Calculations on a free-standing (001) film of 6 cation layers cut from antipolar orthorhombic (Pbca) HfO2 (indexed on a 10.0 × 5.2 × 5.0 Å cell, bare, doped with 1 Al for Hf and 1 interstitial H per 52 Å² cell, dopants in the middle layers) with PBEsol on r²SCAN+rVV10 geometries (remark: not checked against measurements) yield an Al dopant formation energy with α-Al2O3 and H2O as sources and monoclinic HfO2 as sink of 0.981 eV per Al and a magnitude of the change in the vacuum-level step ΔE_vac due to doping of 0.81 eV.